DFT results

a-In-Ga-O (cation ratio In:Ga = 3:1), Ga atom (neighbours O at 1.83, 1.84 and 1.84 Å; nearest metal Ga at 2.92 Å; 1.72 Å from the defect) with the most spin in its sphere at an O vacancy (charge +1; the missing O was bonded to 1 In and 2 Ga; nearest metals Ga at 1.7 Å, Ga at 2.2 Å, In at 2.2 Å, In at 3.2 Å and Ga at 3.2 Å) / LAK on r2SCAN geometries (remark: a learned potential made the glass; this form is never the stable one in HSE06) / Ns↑ − Ns↓ in the atom's PAW sphere: 0.089 electrons / atomic p spin population (PAW sphere): 0.108 electrons / atomic d spin population ρd within the PAW radius: 0.008 electrons
a-Ga-Zn-O (cation ratio Ga:Zn = 1:5), O atom (neighbours Zn at 1.96 Å (which has 4 O), Zn at 1.98 Å (4 O), Zn at 1.98 Å (4 O), Zn at 2.07 Å (4 O); 2.46 Å from the defect) with the most spin in its sphere at interstitial H (charge 0; as H on metal; nearest metals Zn at 1.7 Å, Zn at 1.8 Å, Zn at 3.1 Å, Zn at 3.3 Å and Ga at 3.3 Å) / LAK on r2SCAN geometries (remark: a learned potential made the glass; the structure isn't a minimum in HSE06; this form is never the stable one in HSE06) / Ns↑ − Ns↓ in the atom's PAW sphere: 0.004 electrons / atomic p spin population (PAW sphere): 0.153 electrons
InGaZnO4 (amorphous, low density, 5.53 g/cm³), Ga atom (neighbours O at 1.81, 1.82 and 1.85 Å; nearest metal Zn at 3.15 Å; 1.86 Å from the defect) with the most spin in its sphere at an O vacancy (charge +1; the missing O was bonded to 1 In, 1 Ga and 1 Zn; nearest metals Ga at 1.9 Å, In at 2.1 Å, Zn at 2.7 Å, Zn at 2.8 Å and Zn at 3.4 Å) / HSE06 on r2SCAN geometries (remark: a learned potential made the glass; it may ionize in a larger cell; this form is never the stable one in HSE06) / Ns↑ − Ns↓ in the atom's PAW sphere: 0.054 electrons / atomic p spin population (PAW sphere): 0.066 electrons / atomic d spin population ρd within the PAW radius: 0.013 electrons
amorphous indium gallium zinc oxide with an atomic ratio of In:Ga:Zn = 1:4:1, Ga atom (neighbours O at 1.84, 1.88, 1.99 and 2.22 Å; nearest metal Ga at 2.82 Å; 1.76 Å from the defect) at an O vacancy (charge +1; the missing O was bonded to 3 Ga; nearest metals Ga at 1.6 Å, Ga at 1.8 Å, Ga at 2.4 Å, Ga at 3.6 Å and Ga at 3.7 Å) / LAK on r2SCAN geometries (remark: a learned potential made the glass; this form is never the stable one in HSE06) / Ns↑ − Ns↓ in the atom's PAW sphere: 0.040 electrons / atomic p spin population (PAW sphere): 0.062 electrons / atomic d spin population ρd within the PAW radius: 0.016 electrons
amorphous indium gallium zinc oxide with an atomic ratio of In:Ga:Zn = 1:3:2, In atom (neighbours O at 2.06, 2.07, 2.07, 2.24 and 2.36 Å; nearest metal Ga at 3.05 Å; 3.46 Å from the defect) at an O vacancy (charge +1; the missing O was bonded to 1 In, 1 Ga and 1 Zn; nearest metals Ga at 1.7 Å, Zn at 2.0 Å, In at 2.5 Å, Ga at 3.1 Å and In at 3.5 Å) / LAK on r2SCAN geometries (remark: a learned potential made the glass; this form is never the stable one in HSE06) / Ns↑ − Ns↓ in the atom's PAW sphere: -0.002 electrons / atomic p spin population (PAW sphere): -0.003 electrons / atomic d spin population ρd within the PAW radius: 0.000 electrons
amorphous Ga2O3, Ga atom (neighbours O at 1.83, 1.83 and 1.87 Å; nearest metal Ga at 2.82 Å; 2.0 Å from the defect) with the most spin in its sphere at an O vacancy holding one H (charge 0; as H on metal; the missing O was bonded to 3 Ga; nearest metals Ga at 1.7 Å, Ga at 2.0 Å, Ga at 2.2 Å, Ga at 3.0 Å and Ga at 3.4 Å) / HSE06 on r2SCAN geometries (remark: a learned potential made the glass; this form is never the stable one in HSE06) / Ns↑ − Ns↓ in the atom's PAW sphere: 0.075 electrons / atomic p spin population (PAW sphere): 0.080 electrons / atomic d spin population ρd within the PAW radius: 0.017 electrons
a-In-Ga-O (cation ratio In:Ga = 1:2), O atom (neighbours Ga at 1.98 Å (which has 5 O), In at 2.19 Å (5 O), Ga at 2.20 Å (6 O), In at 2.32 Å (4 O); 2.22 Å from the defect) at an O vacancy (charge +1; the missing O was bonded to 2 In and 1 Ga; nearest metals Ga at 1.9 Å, In at 2.1 Å, In at 2.4 Å, Ga at 3.0 Å and Ga at 3.4 Å) / r²SCAN (remark: a learned potential made the glass; this form is never the stable one in HSE06) / Ns↑ − Ns↓ in the atom's PAW sphere: 0.006 electrons / atomic p spin population (PAW sphere): 0.057 electrons
amorphous indium gallium zinc oxide with an atomic ratio of In:Ga:Zn = 1:3:6, Ga atom (neighbours O at 1.78, 1.78 and 1.86 Å; nearest metal Zn at 3.03 Å; 1.82 Å from the defect) with the most spin in its sphere at an O vacancy (charge +1; the missing O was bonded to 1 Ga and 3 Zn; nearest metals Ga at 1.8 Å, Zn at 1.9 Å, Zn at 2.1 Å, Zn at 2.6 Å and Zn at 3.3 Å) / LAK on r2SCAN geometries (remark: a learned potential made the glass; this form is never the stable one in HSE06) / Ns↑ − Ns↓ in the atom's PAW sphere: 0.029 electrons / atomic p spin population (PAW sphere): 0.052 electrons / atomic d spin population ρd within the PAW radius: 0.016 electrons
amorphous In-Ga-Zn oxide (In:Ga:Zn = 5:1:3), O atom (neighbours Zn at 1.89 Å (which has 4 O), In at 2.05 Å (5 O), In at 2.13 Å (5 O); 2.7 Å from the defect) at an O vacancy (charge +1; the missing O was bonded to 3 In and 1 Zn; nearest metals Zn at 1.8 Å, In at 2.2 Å, In at 2.3 Å, In at 2.5 Å and In at 3.6 Å) / LAK on r2SCAN geometries (remark: a learned potential made the glass; it may ionize in a larger cell; this form is never the stable one in HSE06) / Ns↑ − Ns↓ in the atom's PAW sphere: 0.004 electrons / atomic p spin population (PAW sphere): 0.028 electrons
amorphous Ga-Zn oxide (Ga:Zn = 5:1), H atom (neighbours Ga at 1.68 Å (which has 4 O), Ga at 1.86 Å (3 O); nearest O at 2.48 and 2.60 Å) at an O vacancy holding one H (charge 0; as H on metal; the missing O was bonded to 3 Ga; nearest metals Ga at 1.5 Å, Ga at 1.8 Å, Ga at 2.1 Å, Ga at 3.2 Å and Ga at 3.7 Å) / r²SCAN (remark: a learned potential made the glass; this form is never the stable one in HSE06) / Ns↑ − Ns↓ in the atom's PAW sphere: 0.053 electrons
amorphous In-Ga-Zn oxide (In:Ga:Zn = 1:1:2), In atom (neighbours O at 2.11, 2.12, 2.13, 2.15 and 2.19 Å; nearest metal Zn at 2.89 Å; 3.03 Å from the defect) at an O vacancy holding two H (charge +1; as two H on metals; the missing O was bonded to 1 Ga and 2 Zn; nearest metals Ga at 1.9 Å, Zn at 2.0 Å, Zn at 2.2 Å, Zn at 3.2 Å and Ga at 3.3 Å) / LAK on r2SCAN geometries (remark: a learned potential made the glass; the structure isn't a minimum in HSE06; this form is never the stable one in HSE06) / Ns↑ − Ns↓ in the atom's PAW sphere: -0.002 electrons / atomic p spin population (PAW sphere): -0.003 electrons / atomic d spin population ρd within the PAW radius: 0.000 electrons
a-In-Zn-O (cation ratio In:Zn = 1:3), Zn atom (neighbours O at 1.98, 2.02, 2.03 and 2.18 Å; nearest metal Zn at 2.92 Å; 2.1 Å from the defect) at an O vacancy (charge +1; the missing O was bonded to 4 Zn; nearest metals Zn at 1.9 Å, Zn at 2.1 Å, Zn at 2.3 Å, Zn at 2.4 Å and Zn at 3.4 Å) / HSE06 on r2SCAN geometries (remark: a learned potential made the glass; the structure isn't a minimum in HSE06; it may ionize in a larger cell; this form is never the stable one in HSE06) / Ns↑ − Ns↓ in the atom's PAW sphere: 0.014 electrons / atomic p spin population (PAW sphere): 0.013 electrons / atomic d spin population ρd within the PAW radius: 0.007 electrons
amorphous Ga-Zn oxide (Ga:Zn = 1:2), Ga atom (neighbours O at 1.86, 1.86, 1.87 and 1.89 Å; nearest metal Zn at 3.01 Å; 2.33 Å from the defect) at an O vacancy (charge +1; the missing O was bonded to 2 Ga and 1 Zn; nearest metals Zn at 1.8 Å, Ga at 1.9 Å, Ga at 2.3 Å, Zn at 2.8 Å and Ga at 3.4 Å) / HSE06 on r2SCAN geometries (remark: a learned potential made the glass; it may ionize in a larger cell; this form is never the stable one in HSE06) / Ns↑ − Ns↓ in the atom's PAW sphere: 0.003 electrons / atomic p spin population (PAW sphere): 0.001 electrons / atomic d spin population ρd within the PAW radius: 0.001 electrons
amorphous indium gallium zinc oxide with an atomic ratio of In:Ga:Zn = 2:1:3, In atom (neighbours O at 2.11, 2.13, 2.16 and 2.18 Å; nearest metal Zn at 3.03 Å; 5.76 Å from the defect) at an O vacancy (charge +1; the missing O was bonded to 2 In, 1 Ga and 1 Zn; nearest metals In at 2.4 Å, In at 2.4 Å, Zn at 2.5 Å, Ga at 2.7 Å and Ga at 3.2 Å) / LAK on r2SCAN geometries (remark: a learned potential made the glass; it may ionize in a larger cell; this form is never the stable one in HSE06) / Ns↑ − Ns↓ in the atom's PAW sphere: 0.056 electrons / atomic p spin population (PAW sphere): 0.046 electrons / atomic d spin population ρd within the PAW radius: 0.010 electrons
amorphous indium gallium zinc oxide with an atomic ratio of In:Ga:Zn = 4:1:1, In atom (neighbours O at 2.05, 2.06, 2.13, 2.24 and 2.55 Å; nearest metal In at 3.40 Å; 2.56 Å from the defect) at interstitial H (charge 0; as H on metal; nearest metals In at 2.2 Å, In at 2.6 Å, Ga at 2.6 Å, In at 2.7 Å and In at 3.0 Å) / LAK on r2SCAN geometries (remark: a learned potential made the glass; the structure isn't a minimum in HSE06; this form is never the stable one in HSE06) / Ns↑ − Ns↓ in the atom's PAW sphere: -0.004 electrons / atomic p spin population (PAW sphere): -0.002 electrons / atomic d spin population ρd within the PAW radius: 0.002 electrons
amorphous indium gallium zinc oxide with an atomic ratio of In:Ga:Zn = 4:2:3, In atom (neighbours O at 2.15, 2.17 and 2.18 Å; H at 1.96 Å; nearest metal In at 2.99 Å; 1.79 Å from the defect) with the most spin in its sphere at an O vacancy holding one H (charge 0; as H on metal; the missing O was bonded to 2 In and 1 Zn; nearest metals In at 1.8 Å, Zn at 2.0 Å, In at 2.2 Å, In at 3.5 Å and Ga at 3.5 Å) / HSE06 on r2SCAN geometries (remark: a learned potential made the glass; it may ionize in a larger cell; this form is never the stable one in HSE06) / Ns↑ − Ns↓ in the atom's PAW sphere: 0.087 electrons / atomic p spin population (PAW sphere): 0.053 electrons / atomic d spin population ρd within the PAW radius: 0.012 electrons